First-principles data

| Compound | System | Functional | Remark | Result |
|---|---|---|---|---|
| V_N–F complex near the Si3N4/polar GaN interface | 6.0 Å deep in GaN, interface 2, N-face (000-1) GaN/Si3N4 | HSE06 | one site in one model | net magnetic moment (spin only) in charge state 0 0.00 μB; F–Ga bond length, the shortest bond of the F atom, in charge state 0 1.891 angstrom; Q(F) from IAO analysis, charge state 0 -0.46 e |
| Cl interstitial near the amorphous HfO2/amorphous InGaZn4O7 interface | 3.2 Å into the amorphous InGaZn4O7 from interface 2, bonded to 3 Hf + 1 In + 1 Zn at charge +3, bonded to 2 Zn at charge -1 | HSE06 | one site in one model | net magnetic moment (spin only) in charge state 0 1 μB; Cl–Zn bond length, the shortest bond of the Cl atom, in charge state 0 2.317 angstrom; Q(Cl) from IAO analysis, charge state 0 -0.48 e; Hirshfeld spin population of the most spin-polarized atom, O, charge state 0 0.74 μB |